Q: What does PBE0-D3(BJ) give for the gas-phase reaction AlH2(CH3O) → AlH(CH3O) + H (remark: not checked against measurements)?
A: The ΔH_rxn at 298 K is 332.5 kJ/mol and the reaction entropy at 298 K and 1 bar is 117 J/(mol K).

Task: estimate the r²SCAN-D4//PBE0-D3(BJ) result for the gas-phase reaction CF3CHCHC(CF3)O → CF2CHCHC(CF3)O + F (remark: not checked against measurements).
Answer: ΔH_rxn at 298 K 409.6 kJ/mol

Q: What does ωB97M-V//PBE0-D3(BJ) give for the gas-phase reaction B(NEtMe)3 → BH(NEtMe)2 + MeN=CHMe (remark: not checked against measurements)?
A: The heat of reaction at 298 K (ΔH, negative if exothermic) is 139.7 kJ/mol, the Gibbs free energy change of the reaction at 298 K and 1 bar is 81 kJ/mol, the Gibbs free energy change of the reaction at 500 K and 1 bar is 40 kJ/mol and the Gibbs free energy change of the reaction at 700 K and 1 bar is -1 kJ/mol.

Task: estimate the ωB97M(2)//PBE0-D3(BJ) result for the gas-phase reaction CH3CH(CH3)NH2 → CH3CHCH3 + NH2 (remark: not checked against measurements).
Answer: ΔH_rxn at 298 K 364.6 kJ/mol

Task: estimate the rev-vdW-DF2//PBE0-D3(BJ) result for the gas-phase reaction CH3CH(CH3)CH(CH3)CH3 → CH3CH(CH3)CHCH3 + CH3 (remark: not checked against measurements).
Answer: ΔH_rxn at 298 K 351.9 kJ/mol

Task: estimate the r²SCAN-D4//ωB97X-D3(BJ) result for the gas-phase oxygen transfer Rh(acac)(CO) + N2O → RhO(acac)(CO) + N2 (acac: acetylacetonate) (remark: the same calculation in ωB97M-V missed its lab check on transition metals' reaction enthalpies).
Answer: heat of reaction ΔH at 298 K -145.8 kJ/mol

Task: estimate the CCSD(T)//PBE0-D3(BJ) result for the gas-phase reaction AlH(CH3)Br → Al(CH3)Br + H (remark: not checked against measurements).
Answer: ΔH_rxn at 298 K 351.3 kJ/mol

Task: estimate the r²SCAN-D4//ωB97X-D3(BJ) result for CuI + SiH2Cl2 → Cu(SiH2Cl)ClI (gas phase, oxidative addition) (remark: the same calculation in ωB97M-V missed its lab check on transition metals' reaction enthalpies; a species has a lower, rearranged form; a species is a high-lying triplet, not what would really form).
Answer: heat of reaction ΔH at 298 K 129.3 kJ/mol

Task: estimate the r²SCAN+rVV10//PBE0-D3(BJ) result for the gas-phase reaction Al(N(CH3)2)Cl2 → AlCl2 + N(CH3)2 (remark: not checked against measurements).
Answer: ΔH_rxn at 298 K 360.6 kJ/mol

Q: What does ωB97M-V//PBE0-D3(BJ) give for the gas-phase reaction AlH2(Me-amd) → AlH2(CH3) + CH3NCNCH3 (Me-amd: N,N'-dimethylacetamidinate) (remark: not checked against measurements)?
A: The ΔH_rxn at 298 K is 272.2 kJ/mol.

Q: What does ωB97M-V//PBE0-D3(BJ) give for the gas-phase reaction Ti(iPr)4 → TiH(iPr)3 + propene (remark: not checked against measurements)?
A: The heat of reaction at 298 K (ΔH, negative if exothermic) is 113.3 kJ/mol, the Gibbs free energy change of the reaction at 298 K and 1 bar is 57 kJ/mol, the Gibbs free energy change of the reaction at 500 K and 1 bar is 18 kJ/mol and the Gibbs free energy change of the reaction at 700 K and 1 bar is -21 kJ/mol.

Q: What does ωB97M-V//PBE0-D3(BJ) give for the gas-phase reaction PhMe → cyclo[C(CH2)CHCHCHCHCH] + H?
A: The ΔH_rxn at 298 K is 376.7 kJ/mol.

Q: What does PBE0-D3(BJ) give for the gas-phase reaction Ti(OMe)4 → TiH(OMe)3 + HCHO (remark: not checked against measurements)?
A: The heat of reaction at 298 K (ΔH, negative if exothermic) is 241.2 kJ/mol and the reaction entropy at 298 K and 1 bar is 151 J/(mol K).

Q: What does CCSD(T)//PBE0-D3(BJ) give for the gas-phase reaction Ti(NMe2)3(O2CH) → TiH(NMe2)3 + CO2 (remark: not checked against measurements)?
A: The heat of reaction at 298 K (ΔH, negative if exothermic) is 165.4 kJ/mol.

Q: What does PBE0-D3(BJ) give for the gas-phase reaction SiF3(O2CH) → SiHF3 + CO2 (remark: not checked against measurements)?
A: The heat of reaction at 298 K (ΔH, negative if exothermic) is 62.3 kJ/mol and the reaction entropy at 298 K and 1 bar is 136 J/(mol K).

Task: estimate the r²SCAN-D4//ωB97X-D3(BJ) result for the gas-phase abstraction Ru(C6H6)(chd) + OH → Ru(cyclo[CH2CHCHCHCHCH])(C6H6) + H2O (chd: 1,3-cyclohexadiene) (remark: the same calculation in ωB97M-V missed its lab check on transition metals' reaction enthalpies).
Answer: heat of reaction ΔH at 298 K -134.4 kJ/mol

Q: What does PBE0-D3(BJ)//ωB97X-D3(BJ) give for the gas-phase oxidative addition Ir(acac)(CO) + CH4 → IrH(acac)(CH3)(CO) (acac: acetylacetonate) (remark: the same calculation in ωB97M-V missed its lab check on transition metals' reaction enthalpies)?
A: The heat of reaction ΔH at 298 K is -120.4 kJ/mol.

Task: estimate the ωB97M-V//PBE0-D3(BJ) result for the gas-phase reaction Al(N(CH3)2)2Br → AlH(N(CH3)2)Br + CH3NCH2 (remark: not checked against measurements).
Answer: ΔH_rxn at 298 K 166.2 kJ/mol

Q: What does r²SCAN-D4//PBE0-D3(BJ) give for the gas-phase reaction InH2Cl → InH + HCl (remark: not checked against measurements)?
A: The heat of reaction at 298 K (ΔH, negative if exothermic) is 139.2 kJ/mol.

Task: estimate the CCSD(T)//ωB97X-D3(BJ) result for the homogeneous gas-phase protolytic reaction between Al(CH3)3 and N2H4 producing Al(NH2NH)(CH3)2 and CH4.
Answer: heat of reaction ΔH at 298 K -105.8 kJ/mol

Q: What does rev-vdW-DF2//PBE0-D3(BJ) give for the gas-phase reaction BHCl2 → BHCl + Cl (remark: not checked against measurements)?
A: The ΔH_rxn at 298 K is 504.2 kJ/mol.

Task: estimate the rev-vdW-DF2//PBE0-D3(BJ) result for the gas-phase reaction NiF2 → NiF + F.
Answer: ΔH_rxn at 298 K 506.0 kJ/mol

Task: estimate the r²SCAN-D4//ωB97X-D3(BJ) result for Co(CO)2(NO) + Si2H6 → Co(SiH3)2(CO)2(NO) (gas phase, oxidative addition) (remark: the same calculation in ωB97M-V missed its lab check on transition metals' reaction enthalpies; spin-contaminated; the path may end in a higher isomer of the product).
Answer: heat of reaction ΔH at 298 K -128.2 kJ/mol

Task: estimate the PBE0-D3(BJ) result for the gas-phase reaction ZnMe(O2CH) → ZnHMe + CO2 (remark: not checked against measurements).
Answer: heat of reaction at 298 K (ΔH, negative if exothermic) 73.6 kJ/mol and reaction entropy at 298 K and 1 bar 122 J/(mol K)

Task: estimate the PBE0-D3(BJ) result for the gas-phase reaction RuF6 + NH3 → RuF5(NH2) + HF (remark: not checked against measurements; the functionals disagree widely).
Answer: heat of reaction at 298 K (ΔH, negative if exothermic) -131.9 kJ/mol and reaction entropy at 298 K and 1 bar 6 J/(mol K)

Q: What does r²SCAN-D4//PBE0-D3(BJ) give for the gas-phase reaction HfCp(NMe2)3 + NH3 → HfCp(NH2)(NMe2)2 + HNMe2 (remark: not checked against measurements)?
A: The heat of reaction at 298 K (ΔH, negative if exothermic) is 0.0 kJ/mol.

Task: estimate the ωB97M(2)//PBE0-D3(BJ) result for the gas-phase reaction Al(CH3CH(CH2)CH3)F2 → Al(CH3)F2 + CH3CHCH2 (remark: the same calculation in ωB97M-V missed its lab check).
Answer: ΔH_rxn at 298 K 81.0 kJ/mol

Task: estimate the r²SCAN-D4//PBE0-D3(BJ) result for the gas-phase reaction As(NEt2)3 → AsH(NEt2)2 + EtN=CHMe (remark: not checked against measurements).
Answer: heat of reaction at 298 K (ΔH, negative if exothermic) 74.6 kJ/mol

Q: What does r²SCAN-D4//PBE0-D3(BJ) give for the gas-phase reaction SiMe(NMe2)3 + HF → SiF(NMe2)3 + CH4?
A: The heat of reaction at 298 K (ΔH, negative if exothermic) is -172.5 kJ/mol.

Task: estimate the CCSD(T)//PBE0-D3(BJ) result for the gas-phase reaction Al(dmap)I2 → AlI2 + dmap (dmap: 1-dimethylamino-2-propoxide) (remark: not checked against measurements).
Answer: ΔH_rxn at 298 K 600.3 kJ/mol

Task: estimate the PW6B95-D3(BJ)//ωB97X-D3(BJ) result for gas-phase abstraction from BBr3 by atomic hydrogen to form BBr2 and HBr.
Answer: heat of reaction ΔH at 298 K 49.0 kJ/mol

Q: What does ωB97M(2)//PBE0-D3(BJ) give for the gas-phase reaction Se(NEtMe)2 + NH3 → Se(NH2)(NEtMe) + HNEtMe (remark: not checked against measurements)?
A: The heat of reaction at 298 K (ΔH, negative if exothermic) is 15.9 kJ/mol.